DFT results

We ran r2SCAN+rVV10 on BeZn3S2Se2 (space group R3m) (remark: doubtful: it includes the strain energy of another functional's geometry) and found that its formation energy is -0.94 eV/atom.
When ZnNi₂Si₂ (zinc nickel silicide) (space group I4/mmm) is calculated with DFT (PBEsol), the formation energy is -0.17 eV/atom.